Relaxed structures from a DFT study of C on P's site at the In core of the 90° Shockley partial in InP (F-43m)

They can include metastable forms and reference structures, such as a clean host or a free molecule. Learned potentials proposed many of the starting structures, and made any amorphous part.

The defect in the dipole's cell (CIn288P287, charge +1), relaxed in r2SCAN:
576
Lattice="20.4103 -20.5032 0.021 22.9027 20.5032 -0.0398 0 0 16.707" pbc="T T T"
In 23.629 -16.653 0.018
In 18.701 -13.234 0.011
P 11.415 -10.67 0.025
P 28.303 -7.259 -0.003
In 8.962 -6.359 0.019
In 30.705 -6.432 0.019
P 30.783 -3.865 0.004
P 37.696 -3.926 -0.003
P 8.875 -3.792 0.021
In 3.969 -2.98 0.013
In 1.124 0.432 0.01
P 36.88 2.938 -0.006
P 17.389 6.39 -0.007
P 24.588 6.422 -0.011
P 31.879 6.36 0.039
In 19.786 7.245 -0.013
In 34.304 7.248 -0.005
In 27.011 7.268 -0.003
P 12.651 9.797 -0.015
P 19.823 9.805 -0.002
P 27.052 9.83 -0.007
In 15.044 10.634 0.027
In 22.219 10.68 -0.012
In 29.472 10.689 0.009
P 22.18 13.242 -0.016
P 29.45 13.257 -0.011
In 17.394 14.029 -0.007
In 24.584 14.1 -0.02
P 24.461 16.66 -0.035
In 19.642 17.496 -0.031
P 3.556 -0.439 0.081
In 8.305 0.43 0.052
In 31.861 3.78 0.111
P 15.007 13.182 0.084
In 33.186 -3.085 0.285
P 33.935 -0.614 0.9
P 36.008 -0.626 1.742
In 13.954 3.841 1.816
In 12.665 -6.329 2.041
P 12.732 -3.743 1.958
In 15.228 -2.922 2.021
P 30.049 -0.498 2.001
P 15.707 -0.369 2.015
P 22.933 -0.428 2.048
In 25.378 0.448 1.983
In 40.857 0.451 2.042
In 11.519 0.662 1.959
P 18.406 3.003 2.019
P 11.468 3.154 2.028
In 20.825 3.85 2.047
P 13.845 6.395 2.049
In 9.065 7.294 2.029
P 17.631 -17.504 2.092
In 20.043 -16.644 2.099
P 19.915 -14.09 2.097
P 27.087 -14.055 2.073
In 15.03 -13.267 2.101
In 22.322 -13.238 2.096
P 15.036 -10.686 2.097
P 22.287 -10.681 2.088
P 29.45 -10.67 2.077
In 31.863 -9.897 2.087
In 10.209 -9.774 2.118
In 17.462 -9.822 2.097
In 24.686 -9.819 2.088
P 31.847 -7.36 2.09
P 17.516 -7.251 2.097
P 24.721 -7.264 2.082
P 10.223 -7.185 2.108
In 19.946 -6.404 2.087
In 27.121 -6.419 2.082
P 27.226 -3.861 2.069
P 5.231 -3.812 2.113
P 20.096 -3.843 2.085
In 36.516 -3.14 2.1
In 22.523 -2.969 2.072
In 29.624 -3.04 2.089
In 7.65 -2.912 2.143
In 4.818 0.438 2.135
In 18.185 0.456 2.071
P 4.41 2.981 2.081
P 25.691 2.994 2.053
In 35.545 3.72 2.081
In 28.15 3.823 2.068
In 6.768 3.906 2.051
P 35.507 6.318 2.071
P 20.98 6.405 2.076
P 28.234 6.391 2.078
In 30.669 7.235 2.131
In 16.225 7.262 2.076
In 23.384 7.276 2.076
P 16.24 9.806 2.109
P 23.428 9.836 2.078
P 30.699 9.818 2.097
In 18.631 10.657 2.086
In 25.839 10.696 2.079
P 18.586 13.211 2.09
P 25.813 13.26 2.072
In 20.971 14.085 2.074
In 28.229 14.128 2.079
P 20.842 16.643 2.058
In 23.229 17.512 2.052
P 22.854 20.06 2.051
In 34.227 -6.536 2.219
P 33.031 2.885 2.249
P 7.295 -0.364 2.251
P 34.167 -3.998 2.407
In 32.352 0.416 2.647
P 12.361 -0.486 4.028
In 28.826 0.427 4.032
In 37.091 0.429 3.993
In 11.604 -2.965 4.123
P 26.439 -0.438 4.119
P 39.573 -0.434 4.06
In 21.744 0.446 4.141
P 14.905 3.033 4.077
P 22.036 2.994 4.131
P 36.853 2.972 4.15
In 39.294 3.84 4.134
In 24.468 3.855 4.136
P 10.258 6.518 4.13
In 12.677 7.257 4.137
P 24.444 16.653 4.145
In 19.642 17.528 4.133
P 21.238 -17.515 4.186
In 23.636 -16.656 4.192
P 16.278 -14.103 4.184
P 23.511 -14.103 4.184
In 18.698 -13.244 4.183
In 25.904 -13.245 4.18
P 11.419 -10.682 4.198
P 18.677 -10.682 4.179
P 25.855 -10.695 4.176
In 28.251 -9.866 4.17
In 13.834 -9.775 4.178
In 21.092 -9.83 4.177
P 21.14 -7.27 4.17
P 28.249 -7.326 4.172
P 13.86 -7.187 4.161
In 30.663 -6.592 4.185
In 23.546 -6.403 4.168
In 9.019 -6.261 4.203
In 16.302 -6.344 4.167
P 30.642 -4.069 4.162
P 37.707 -3.902 4.201
P 16.407 -3.764 4.154
P 23.685 -3.847 4.159
P 9.043 -3.65 4.212
In 3.943 -2.986 4.191
In 18.888 -2.964 4.159
In 26.091 -2.985 4.155
P 3.564 -0.44 4.177
P 19.29 -0.424 4.182
In 1.151 0.437 4.154
In 14.733 0.5 4.207
P 29.348 2.947 4.178
P 7.905 3.115 4.155
In 17.314 3.841 4.156
In 10.28 3.995 4.159
P 17.398 6.399 4.168
P 24.598 6.417 4.155
P 31.875 6.35 4.242
In 34.307 7.233 4.165
In 19.793 7.256 4.165
In 27.02 7.276 4.161
P 12.652 9.803 4.16
P 19.826 9.81 4.172
P 27.071 9.846 4.163
In 15.051 10.617 4.206
In 22.221 10.68 4.167
In 29.493 10.723 4.177
P 22.177 13.238 4.162
P 29.5 13.307 4.164
In 17.396 14.044 4.184
In 24.578 14.096 4.158
In 31.845 3.771 4.331
P 15.028 13.155 4.26
In 8.373 0.599 4.41
In 32.927 -3.123 4.486
P 32.252 -0.633 5.125
In 10.837 0.6 5.754
P 30.172 -0.632 5.944
P 36.128 -0.499 6.138
P 17.521 -7.237 6.243
P 20.095 -3.841 6.237
In 29.585 -3.127 6.236
In 22.521 -2.97 6.243
P 22.922 -0.429 6.225
In 40.831 0.436 6.151
In 25.337 0.464 6.225
P 18.475 2.985 6.248
P 25.665 3.008 6.236
P 11.44 3.05 6.199
In 20.882 3.848 6.238
In 13.825 3.888 6.22
In 28.111 3.853 6.235
P 13.837 6.432 6.237
P 20.992 6.407 6.25
In 9.066 7.296 6.237
In 23.396 7.27 6.245
P 25.802 13.243 6.245
In 20.975 14.099 6.247
In 28.214 14.103 6.247
P 20.839 16.658 6.226
In 23.228 17.527 6.23
P 22.867 20.079 6.199
P 17.608 -17.514 6.266
In 20.027 -16.658 6.274
P 19.905 -14.099 6.275
P 27.088 -14.061 6.282
In 15.072 -13.224 6.273
In 22.315 -13.249 6.274
P 15.053 -10.655 6.262
P 22.279 -10.69 6.269
P 29.452 -10.667 6.263
In 31.865 -9.889 6.276
In 10.212 -9.777 6.285
In 17.476 -9.803 6.26
In 24.678 -9.828 6.263
P 24.707 -7.274 6.26
P 31.85 -7.346 6.292
P 10.227 -7.188 6.286
In 19.95 -6.399 6.252
In 27.11 -6.447 6.262
In 12.668 -6.319 6.277
P 27.189 -3.893 6.256
P 5.201 -3.845 6.271
P 12.739 -3.731 6.293
In 36.51 -3.048 6.273
In 7.606 -2.924 6.285
In 15.24 -2.908 6.287
P 7.006 -0.428 6.332
In 4.633 0.431 6.308
In 18.117 0.445 6.296
P 4.395 2.988 6.266
In 35.638 3.843 6.28
In 6.767 3.895 6.27
P 28.222 6.413 6.258
P 35.556 6.404 6.256
In 16.236 7.256 6.264
In 30.655 7.261 6.306
P 16.243 9.803 6.293
P 23.43 9.83 6.252
P 30.695 9.835 6.272
In 18.636 10.655 6.261
In 25.841 10.683 6.252
P 18.596 13.206 6.263
In 34.239 -6.528 6.363
P 15.655 -0.368 6.395
P 33.216 2.941 6.43
P 34.192 -3.984 6.482
In 33.845 0.465 6.82
P 10.556 -0.447 8.088
P 26.629 -0.426 8.241
In 29.12 0.438 8.182
In 37.367 0.405 8.171
P 21.134 -7.258 8.347
P 13.894 -7.233 8.339
In 16.332 -6.391 8.344
In 23.544 -6.394 8.347
P 16.477 -3.834 8.332
P 23.687 -3.831 8.335
In 18.926 -2.984 8.337
In 26.096 -2.955 8.334
In 11.266 -2.917 8.281
P 19.368 -0.452 8.317
P 39.758 -0.448 8.286
In 21.769 0.449 8.311
P 36.881 2.938 8.348
P 7.942 2.987 8.339
P 22.063 2.996 8.332
P 29.377 2.979 8.305
P 14.996 3.123 8.339
In 10.298 3.907 8.303
In 17.373 3.913 8.342
In 24.481 3.87 8.332
In 39.297 3.854 8.329
P 24.593 6.424 8.342
P 10.258 6.45 8.31
In 34.303 7.247 8.348
In 12.659 7.259 8.33
In 19.833 7.29 8.343
P 12.652 9.797 8.338
P 27.05 9.828 8.347
In 22.237 10.699 8.341
P 29.438 13.245 8.343
P 22.185 13.256 8.337
In 17.395 14.031 8.347
In 24.589 14.108 8.334
P 24.458 16.665 8.319
In 19.644 17.498 8.323
P 21.231 -17.516 8.365
In 23.629 -16.653 8.374
P 16.282 -14.089 8.366
P 23.516 -14.095 8.364
In 18.702 -13.231 8.364
In 25.9 -13.2 8.357
P 11.415 -10.672 8.379
P 18.672 -10.667 8.355
P 25.878 -10.651 8.353
In 13.841 -9.805 8.358
In 21.09 -9.82 8.355
In 28.28 -9.812 8.35
P 28.304 -7.259 8.353
In 8.947 -6.375 8.376
In 30.709 -6.44 8.372
P 30.785 -3.87 8.358
P 37.697 -3.924 8.351
P 8.85 -3.818 8.38
In 3.965 -2.976 8.369
P 3.551 -0.436 8.436
In 1.122 0.432 8.365
In 8.172 0.416 8.424
P 31.877 6.359 8.391
P 17.441 6.453 8.353
In 27.014 7.266 8.35
P 19.842 9.839 8.353
In 15.046 10.632 8.382
In 29.469 10.681 8.363
P 15.009 13.18 8.437
In 14.54 0.613 8.528
In 31.857 3.78 8.463
In 33.187 -3.086 8.638
P 33.935 -0.614 9.254
In 12.066 0.606 9.836
P 36.008 -0.626 10.096
P 12.754 -3.717 10.295
In 25.392 0.452 10.332
P 17.633 -17.504 10.447
P 19.915 -14.088 10.45
P 27.091 -14.06 10.431
P 22.286 -10.679 10.441
P 29.452 -10.673 10.433
In 31.867 -9.906 10.448
In 17.462 -9.819 10.449
In 24.686 -9.817 10.441
P 31.849 -7.366 10.446
P 24.719 -7.261 10.434
P 17.514 -7.249 10.449
In 19.944 -6.404 10.439
In 27.119 -6.416 10.435
In 12.671 -6.3 10.391
P 27.223 -3.857 10.421
P 20.096 -3.843 10.436
In 22.522 -2.964 10.423
In 29.622 -3.04 10.439
In 15.277 -2.918 10.402
P 30.044 -0.497 10.351
P 15.92 -0.434 10.424
P 22.953 -0.424 10.389
In 18.289 0.44 10.427
In 40.863 0.451 10.4
P 4.409 2.981 10.439
P 11.438 3.046 10.385
P 18.503 2.991 10.426
P 25.693 3 10.414
In 35.543 3.72 10.434
In 28.151 3.827 10.424
In 6.774 3.898 10.409
In 20.896 3.863 10.429
In 13.797 3.956 10.431
P 35.506 6.318 10.424
P 21.002 6.418 10.434
P 28.236 6.394 10.433
P 13.846 6.484 10.436
In 9.069 7.29 10.392
In 16.251 7.272 10.446
In 23.402 7.285 10.433
P 23.436 9.844 10.433
In 18.638 10.67 10.443
In 25.846 10.7 10.435
P 18.589 13.221 10.445
P 25.813 13.262 10.427
In 20.975 14.092 10.429
In 28.228 14.126 10.435
P 20.844 16.648 10.413
In 23.231 17.516 10.408
P 22.863 20.065 10.415
In 20.044 -16.643 10.454
In 15.029 -13.267 10.456
In 22.323 -13.237 10.45
P 15.036 -10.686 10.452
In 10.212 -9.768 10.472
P 10.232 -7.18 10.459
P 5.226 -3.815 10.467
In 36.517 -3.14 10.455
In 7.647 -2.919 10.506
In 4.793 0.436 10.508
In 30.671 7.238 10.486
P 16.248 9.816 10.465
P 30.703 9.82 10.451
In 34.227 -6.537 10.572
P 7.249 -0.378 10.646
P 33.028 2.886 10.601
P 34.168 -3.999 10.76
In 32.348 0.417 10.998
P 12.356 -0.412 12.226
In 37.091 0.429 12.346
P 39.573 -0.434 12.414
In 28.826 0.429 12.387
P 21.24 -17.515 12.543
In 23.638 -16.657 12.548
P 16.278 -14.102 12.537
P 23.512 -14.103 12.539
In 18.698 -13.243 12.536
In 25.905 -13.245 12.533
P 18.676 -10.681 12.532
P 25.855 -10.694 12.528
In 28.252 -9.866 12.523
In 13.832 -9.768 12.53
In 21.091 -9.828 12.53
P 21.138 -7.268 12.524
P 28.248 -7.325 12.523
P 13.86 -7.18 12.512
In 30.662 -6.591 12.536
In 16.309 -6.358 12.533
In 23.544 -6.4 12.521
In 9.031 -6.244 12.549
P 30.641 -4.067 12.514
P 16.426 -3.788 12.538
P 23.683 -3.842 12.511
In 3.946 -2.987 12.546
In 18.901 -2.971 12.52
In 26.09 -2.98 12.508
In 11.645 -2.874 12.45
P 19.398 -0.444 12.534
P 26.438 -0.433 12.477
In 1.159 0.438 12.525
In 21.818 0.449 12.508
In 14.749 0.456 12.481
P 29.349 2.949 12.534
P 14.908 3.011 12.538
P 22.056 3 12.528
P 36.852 2.973 12.503
P 7.919 3.109 12.517
In 17.306 3.833 12.506
In 39.294 3.84 12.487
In 24.482 3.862 12.509
In 10.309 3.965 12.49
P 17.404 6.395 12.532
P 24.606 6.423 12.516
P 10.264 6.497 12.483
In 34.307 7.235 12.519
In 12.674 7.265 12.544
In 19.796 7.256 12.519
In 27.027 7.281 12.518
P 12.65 9.81 12.534
P 19.828 9.811 12.526
P 27.076 9.851 12.519
In 22.223 10.682 12.521
In 29.498 10.731 12.53
P 22.178 13.24 12.517
P 29.51 13.314 12.516
In 17.397 14.046 12.54
In 24.579 14.097 12.513
P 24.446 16.654 12.5
In 19.642 17.529 12.489
P 11.419 -10.679 12.552
P 37.707 -3.901 12.556
P 9.075 -3.635 12.557
P 3.575 -0.44 12.567
P 31.875 6.352 12.597
In 15.051 10.62 12.56
P 15.028 13.158 12.614
In 31.845 3.772 12.685
In 32.926 -3.122 12.838
In 8.378 0.592 12.771
P 32.25 -0.632 13.477
In 10.9 0.674 13.994
P 30.171 -0.63 14.298
P 36.126 -0.499 14.49
In 40.827 0.436 14.506
P 17.608 -17.514 14.62
In 20.027 -16.657 14.628
P 19.904 -14.099 14.628
P 27.091 -14.061 14.635
In 15.072 -13.222 14.625
In 22.313 -13.248 14.627
P 15.052 -10.654 14.613
P 22.278 -10.689 14.621
P 29.452 -10.671 14.615
In 31.859 -9.876 14.638
In 10.215 -9.771 14.639
In 17.478 -9.81 14.618
In 24.677 -9.827 14.614
P 24.706 -7.273 14.612
P 31.847 -7.336 14.648
P 10.232 -7.18 14.636
P 17.526 -7.246 14.608
In 19.953 -6.403 14.612
In 27.109 -6.446 14.614
In 12.669 -6.301 14.622
P 27.189 -3.892 14.608
P 5.212 -3.843 14.624
P 20.103 -3.845 14.601
P 12.735 -3.709 14.637
In 29.583 -3.126 14.588
In 22.529 -2.972 14.603
In 36.509 -3.047 14.628
In 7.625 -2.94 14.62
P 22.94 -0.432 14.613
In 18.208 0.453 14.589
In 25.35 0.464 14.597
P 4.402 2.985 14.623
P 18.412 3.001 14.641
P 25.674 3.008 14.604
P 11.507 3.087 14.555
In 20.833 3.847 14.614
In 35.638 3.844 14.633
In 6.771 3.896 14.617
In 28.118 3.856 14.595
P 13.85 6.374 14.612
P 20.984 6.402 14.607
P 28.226 6.416 14.615
P 35.556 6.405 14.609
In 9.072 7.288 14.584
In 16.22 7.26 14.621
In 23.389 7.268 14.603
P 16.242 9.805 14.646
P 23.428 9.828 14.608
P 30.698 9.841 14.626
In 18.635 10.65 14.616
In 25.84 10.683 14.606
P 18.596 13.202 14.618
P 25.805 13.244 14.599
In 20.974 14.096 14.602
In 28.22 14.104 14.598
P 20.839 16.656 14.581
In 23.228 17.525 14.586
P 22.861 20.076 14.558
In 34.237 -6.526 14.717
In 15.239 -2.929 14.658
P 7.067 -0.438 14.726
P 15.735 -0.383 14.666
In 4.677 0.433 14.687
In 30.658 7.265 14.661
P 34.191 -3.982 14.835
P 33.216 2.941 14.783
In 13.953 3.803 14.795
In 33.844 0.465 15.172
P 10.833 -0.36 16.481
In 29.125 0.436 16.541
In 37.364 0.405 16.523
P 39.752 -0.451 16.637
P 26.636 -0.43 16.608
In 10.287 3.918 16.609
P 21.232 -17.516 16.717
P 16.281 -14.089 16.718
P 23.515 -14.095 16.716
In 25.896 -13.197 16.705
P 18.674 -10.671 16.713
P 25.875 -10.649 16.704
In 13.841 -9.804 16.709
In 21.09 -9.822 16.71
In 28.278 -9.812 16.699
P 21.137 -7.261 16.705
P 13.891 -7.23 16.686
In 16.331 -6.396 16.703
In 23.548 -6.398 16.702
P 16.481 -3.833 16.698
P 23.693 -3.836 16.694
In 18.932 -2.98 16.694
In 26.101 -2.958 16.69
In 11.297 -2.902 16.652
P 19.331 -0.442 16.692
In 21.747 0.444 16.682
In 15.093 1.01 16.673
P 7.947 2.987 16.691
P 22.044 2.99 16.687
P 29.383 2.978 16.661
C 14.948 3.151 16.67
In 17.071 3.844 16.68
In 24.466 3.867 16.687
In 39.296 3.854 16.681
P 10.268 6.459 16.663
In 12.678 7.259 16.675
